Computed values

Crystal & Case & Theory & avg. d(Cd–N_amine) [Å] & Mean bond length from Cd to the ligand's O on N [Å] & Mean Cd–O(water) bond distance [Å] & Total number of HBs donated to the outer solvating waters & Total number of HBs accepted from the outer solvating waters \\
\hline
aqueous [Cd(NH$_2$OH)$_2$(H$_2$O)$_5$]²⁺ ion & pentagonal bipyramidal, singlet, ligand bound by 1 O on N and 1 amine N, protonated at O on N and amine N; ligand, in any protonation state: hydroxylamine & B3LYP-D4/C-PCM with 12 explicit outer waters & 2.366 & 2.438 & 2.450 & 12 & 4 \\